2-atom Mg cluster on the bare GaN(10-10) surface, most favorable adsorption geometry found, cluster unreacted with the surface by rev-vdW-DF2 (remark: the same calculation in r2SCAN+rVV10 missed its lab check) -> formation energy per atom with respect to bulk metal -0.14 eV, Eb = (E_slab + n E_atom − E_cluster/slab)/n 1.52 eV